Calculated properties

formula  space group  system  method  remark  result
elemental silicon  -  Ir_i, μ_tot(q = +1) = 0 μB, μ_tot(q = 0) = 1 μB  HSE  the spin is unsure; such energies were too low in their lab check  vertical emission energy for radiative electron capture at charge state +1 0.72 eV; vertical absorption energy for exciting an electron from the defect at charge 0 to the conduction band 0.95 eV; vertical transition energy for radiative hole capture, initial charge state 0 0.19 eV; vertical photoionisation energy for hole release from charge state +1 0.42 eV
bare Cu(111) surface  -  reaction BuNH2 → C4H10N* + H* (by C-H scission; BuNH2 = butylamine), 0.88 nm² supercell  rev-vdW-DF2//r2SCAN+rVV10  not checked against measurements; the product is barely a minimum  ΔE, separated reactants → adsorbed products 0.23 eV
silicon loss from adsorbed SiCH2CHCH2 (SiCH2CHCH2* → CH2CHCH2* + Si*) on the Ni/Si-terminated NiSi(111) slab  -  -  harmonic transition-state theory on rev-vdW-DF2  this method missed its lab check on barriers; a pose that displaces a surface atom is lower  log₁₀ of the forward rate constant kf (s⁻¹) at 200 °C 11.6; log₁₀ of the forward rate constant kf (s⁻¹) at 300 °C 12.0; log₁₀ of the forward rate constant kf (s⁻¹) at 400 °C 12.3
P42/nmc tetragonal modification of HfO2  -  on a (001) polar-phase template at -1% epitaxial strain, each phase in its own minimum-energy orientation  r2SCAN+rVV10  -  V per cation 32.60 Å3; average in-plane stress (positive = tensile, negative = compressive) -4.2 GPa
interstitially N-doped Σ9 (221)[1-10] STGB in RuAl (structure type CsCl)  -  3.75 solutes per nm² of boundary  r²SCAN  -  shortest N-Al contact 1.90 angstrom; shortest N-Ru contact 1.99 angstrom; Q_Bader of solute N -1.68 e; Δδn (normal expansion, relative to clean GB) 0.21 angstrom
AlN(0001) with 3/4 ML NH2 and 1/4 ML NH3 on the top-layer Al atoms  -  reaction N-H* + SiMe2(NMe2)2 → N-SiMe2(NMe2)* + HNMe2 (SiMe2(NMe2)2 = bis(dimethylamino)dimethylsilane), 1.00 nm² slab cell, gas phase at 10 Pa  transition-state theory on r2SCAN+rVV10  not checked against measurements; includes a surface proton's move; the polar slab has an unscreened field  Arrhenius activation energy for desorption of the gaseous product at 250 °C 0.40 eV; log10 of the prefactor of desorption of the gaseous product in s⁻¹ at 250 °C 15.9; base-10 logarithm of the product desorption rate constant in s⁻¹ at 250 °C 12.0
interstitial C at the coincidence interface of Al-terminated θ-CuAl2(001) with TiN(001)  -  1 solute per 0.72 nm², 1:4 surface unit cell match, twist angle 0°, TiN strain 0.3% and 0.3%  r²SCAN  not checked against measurements; an idealized interface, with no sites tried inside the TiN  energy to move a solute from an interstitial site in bulk CuAl2 to the CuAl2 fracture surface (negative if bound) -0.04 eV
GaAl7N8  Cm  P on Al's site, an ordered alloy, on the 4b site with 4 N neighbours at a mean 1.89 Å  DD-RSH-CAM  -  (+2/0) defect level above the top of the valence band 4.55 eV; (+2/0) defect level below the bottom of the conduction band 1.44 eV; (0/−2) defect level above the top of the valence band 5.27 eV; (0/−2) defect level below the bottom of the conduction band 0.72 eV
clean AlN(10-10)  -  neutral C atom on N's site, 1.23 nm² cell  r2SCAN+rVV10  -  Bader charge of the C atom (in the top atomic layer) -2.30 e; Bader charge of the C atom (in the second atomic layer) -2.64 e; Bader charge of the C atom (in the third atomic layer) -2.57 e; Bader charge of the C atom (in the fourth atomic layer) -2.54 e; Bader charge of the C atom (in the sixth atomic layer) -2.53 e
amorphous mixed oxide of indium, gallium and zinc in the atomic proportions 1:1:2  -  O atom (bonded to 2 In, 1 Ga and 1 Zn at 1.86 to 2.28 Å), no defects, quench #4  HSE06 on r2SCAN geometries  such values missed their lab check; a learned potential made the glass  ¹⁷O quadrupole coupling constant (C_Q) -4.26 MHz
F atom loss from gaseous SbF2Br to form SbFBr  -  -  r2SCAN-D4//ωB97X-D3(BJ)  not checked against measurements  bond strength (BDE, 0 K) 4.76 eV
β-phase Si3N4(0001) covered by 6.0 OH and 6.0 NH per nm²  -  reaction Ru(tmm)(CO)3 → Ru(tmm)(CO)2* + CO (Ru(tmm)(CO)3 = tricarbonyl(trimethylenemethane)ruthenium) at a full inhibitor layer of bis(dimethylamino)dimethylsilane (bound by SiMe2(NMe2)2 + H* → SiC4H12N* + C2H7N; 2.0 per nm²), less one molecule per cell,, 1.50 nm² slab cell, gas phase at 10 Pa  transition-state theory on rev-vdW-DF2//r2SCAN+rVV10  not checked against measurements; the reference layer relaxed to a lower form; the slab has a lower form; with estimated vibrations  Arrhenius activation energy of the surface reaction starting from the adsorbed state at 250 °C 1.70 eV; log10 of the rate constant from the adsorbed state in s⁻¹ at 250 °C -2.8; log10(k_rev/s⁻¹) at 250 °C 10.3; log10 of the reaction probability at 250 °C -15.2
polar o-phase (Pca21) Hf0.5Zr0.5O2 (010) film with 12 layers of metal ions and vacuum on both sides  -  polar axis along c, alternating Hf and Zr planes, clean surfaces  r2SCAN+rVV10  not checked against measurements  cation Bader charge averaged over cation layer 1 on both sides (layer 1 = outermost) 2.58 e; cation Bader charge averaged over cation layer 2 on both sides (layer 1 = outermost) 2.66 e; cation Bader charge averaged over cation layer 3 on both sides (layer 1 = outermost) 2.67 e; cation Bader charge averaged over cation layer 4 on both sides (layer 1 = outermost) 2.67 e; cation Bader charge averaged over cation layer 5 on both sides (layer 1 = outermost) 2.67 e; cation Bader charge averaged over cation layer 6 on both sides (layer 1 = outermost) 2.67 e
Ti-O bond breaking by H2O in the water-solvated Ti(OH)3-OTi(OH)3 cluster model of TiO2  -  hydrolysis in pure H₂O, 3 explicit waters in addition to the reactants  PBE0-D3(BJ)/SMD//B3LYP-D4  this method missed its lab check; the change with temperature is unreliable; the metal has fewer neighbors than in many solids, so may react far more easily than its film; the metal may hold too few waters; ωB97M-V's barriers on metals are below measured ones; forms with a further bridge, which can be much lower, were left out  base-10 logarithm of the per-bond Eyring rate (s⁻¹) in neat water at 80 °C 5.0; base-10 logarithm of the per-bond Eyring rate (s⁻¹) in neat water at 160 °C 4.6
cubic rhodium monosilicide  P213  r2SCAN-relaxed structure  PBEsol + Boltzmann transport with a constant mean free path  not checked against measurements  transverse orbital magnetoresistance Δρ/ρ at Bλ = 100 T nm (averaged over three axes) 1.8 %; transverse orbital magnetoresistance Δρ/ρ at Bλ = 1000 T nm (averaged over three axes) 67 %; longitudinal Lorentz-force magnetoresistance Δρ/ρ0 (three-axis mean, B × mean free path = 100 T nm) 0.35 %; longitudinal Lorentz-force magnetoresistance Δρ/ρ0 (three-axis mean, B × mean free path = 1000 T nm) 5.9 %
gas-phase dissociative electron attachment e⁻ + SnMe2I2 → SnMeI2⁻ + CH3  -  -  PBE0-D3(BJ)//ωB97X-D3(BJ)  not checked against measurements  thermochemical threshold Eth(0 K) -0.44 eV
amorphous InGaZnO4  -  In atom (neighbours O at 2.05, 2.11, 2.15, 2.15 and 2.26 Å; nearest metal Zn at 3.02 Å; 3.24 Å from the defect) at interstitial H (charge 0; as H on metal; nearest metals Zn at 1.7 Å, Zn at 1.8 Å, In at 2.4 Å, Zn at 2.5 Å and In at 3.2 Å)  HSE06 on r2SCAN geometries  a learned potential made the glass; this form is never the stable one in HSE06  atomic s spin population ρs in the PAW sphere -0.002 electrons; atomic p spin population (PAW sphere) -0.002 electrons; d spin density integrated over the atom's PAW sphere 0.000 electrons
Si(001)-(2×1):H surface with SB steps of the rebonded type, bare only at the reaction site  -  reaction Cl* + H* → HCl(g) (recombinative desorption) at two neighbouring rebonded atoms at a step's foot (Ge-Cl and Ge-H), 4.73 nm² surface cell  r2SCAN+rVV10  not checked against measurements  reaction energy ΔEr to the isolated products 2.38 eV
otherwise clean Si(001)-2×1 in which one Ga atom sits in the nearest like top site that has no bond to the site  -  reaction H* + H* → H2(g) (recombinative desorption) at neighbouring atoms of two dimers in one row (Si-H and Si-H), 2.36 nm² surface cell  RPBE//r2SCAN+rVV10  r2SCAN+rVV10 missed its lab check on barriers; a bare dimer is flat rather than buckled in some state  activation energy barrier (Ea) 2.04 eV; reverse barrier height with respect to the products in their adsorbed state 0.10 eV
gaseous SiCl3I  -  name: trichloroiodosilane  r2SCAN-D4//ωB97X-D3(BJ)  not checked against measurements  adiabatic electron affinity EA_ad 1.35 eV; anion vertical electron detachment energy (VEDE) 2.81 eV
gas-phase DEA reaction SnF2 + e⁻ → SnF⁻ + F  -  -  CCSD(T)//ωB97X-D3(BJ)  not checked against measurements  thermochemical threshold Eth(0 K) 4.15 eV
gallium(III) arsenide  F-43m  As primary knock-on atom (PKA), struck atom bonded to 4 Ga, 17.2 eV transferred, single event, 144 atoms per cell, 0 K, initial momentum along [0.32 -0.48 1], 26° off the direction to a bonded atom, Ga lying 2.2 Å downrange at a lateral offset of 1.1 Å  r2SCAN molecular dynamics  -  kinetic energy of the primary knock-on atom at 6.42 fs 15.92 eV; kinetic energy of the primary knock-on atom at 8.17 fs 15.02 eV; kinetic energy of the primary knock-on atom at 11.87 fs 12.31 eV; kinetic energy of the primary knock-on atom at 18.4 fs 7.05 eV; kinetic energy of the primary knock-on atom at 26.78 fs 5.16 eV; kinetic energy of the primary knock-on atom at 39.86 fs 3.93 eV
gas-phase dissociative ionization e⁻ + GaMe(OH)2 → GaMe(OH)⁺ + OH + 2 e⁻  -  -  B2GP-PLYP-D3(BJ)//ωB97X-D3(BJ)  not checked against measurements  thermochemical threshold Eth(0 K) 11.17 eV
layered hexagonal (held flat) AlN with Ca on 8.33% of the cation sites and Si on 8.33% of the cation sites  -  stress-free, one quasi-random Al40Ca4Si4N48 cell  HSE06 on r2SCAN+rVV10 geometries  not checked against measurements  valence-band maximum relative to that of the wurtzite phase, aligned at the anions 0.45 eV; conduction band edge position relative to the wurtzite conduction band edge, aligned at the anions 0.26 eV
benzotriazole adsorbed on a free monolayer of MoS2  -  molecularly adsorbed at 0.72 per nm²  r2SCAN+rVV10  not checked against measurements  Ead (negative values indicate attraction to the surface) -0.63 eV
perovskite-phase SrSnO3  -  (001) film, 0% biaxial epitaxial strain, Pnma  r2SCAN+rVV10  not checked against measurements  effective co-ordination number of tin 6; largest Sn displacement magnitude u_max from ideal positions 0.00 angstrom; largest O displacement magnitude u_max from ideal positions 0.39 angstrom
bond scission in a free V(NH2) molecule yielding V and NH2  -  -  PBE0-D3(BJ)//ωB97X-D3(BJ)  not checked against measurements; a ground state's spin is unsure  bond strength (BDE, 0 K) 3.79 eV
glassy Ga2O3  -  O atom (bonded to 3 Ga; 2.73 Å from the defect) at an O vacancy holding one H (charge -1; as H on metal; the missing O was bonded to 3 Ga; nearest metals Ga at 1.6 Å, Ga at 1.6 Å, Ga at 2.1 Å, Ga at 3.3 Å and Ga at 3.4 Å)  r²SCAN  not checked against measurements; a learned potential made the glass; metals trap two of the electrons, and in HSE06 such forms are almost never as stable as charge +1; without the cell's charged background, about 0.2 eV higher per unit of positive charge; with the core hole its sign may differ  initial-state O 1s core-level binding energy shift relative to the O average in the defect-free film 0.04 eV; initial-state O 1s core-level shift (CLS) from the same atom's binding energy in the pristine structure -0.05 eV
1T-hafnium disulphide  P-3m1  F_i  r2SCAN+rVV10 with HSE06 band edges  a lower state may be missing  (+1/−1) defect level above the top of the valence band 0.59 eV; (+1/−1) defect level below the bottom of the conduction band 1.26 eV
the second transition state in the aqueous oxidation of the Si-Si bond of Si(OSiH3)(SiH3)2-SiH3 (a cluster model of silicon under its native oxide) by HO2⁻  -  3 further explicit waters, etchant at 1 mol/L, multistep oxidation; at this point: Si-O forms and Si-O breaks  ωB97M-V/SMD//B3LYP-D4  -  Wiberg bond index of the Si–Si bond to the leaving group 0.92; central Si atomic charge (IAO) 0.47 e; IAO atomic charge on the departing Si atom 0.49 e; Si-O WBO (bond being formed) 0.09
beryllium-substituted zincblende GaN with a cation-site dopant fraction of 6.25% balanced by vacancies at 2.08% of the nitrogen positions  -  0 GPa, Ga45Be3N47 quasirandom supercell, single configuration  HSE06 on r2SCAN+rVV10 geometries  not checked against measurements  valence-band maximum relative to that of the wurtzite phase, aligned at the anions -0.01 eV; conduction band edge position relative to the wurtzite conduction band edge, aligned at the anions 0.17 eV
gaseous W(CO)4(CNMe)  -  name: tetracarbonyl(methyl isocyanide)tungsten  binary-encounter-Bethe (BEB) theory on Hartree-Fock orbitals with an ωB97M-V threshold  not checked against measurements; its ionization threshold is unsure; Hartree-Fock's electronic state may differ from DFT's  ionization rate constant Kiz for Maxwellian electrons at Te = 2 eV 1.8e-15 m³/s; ionization rate constant Kiz for Maxwellian electrons at Te = 3 eV 8.5e-15 m³/s; ionization rate constant Kiz for Maxwellian electrons at Te = 5 eV 3.8e-14 m³/s; ionization rate constant Kiz for Maxwellian electrons at Te = 10 eV 1.6e-13 m³/s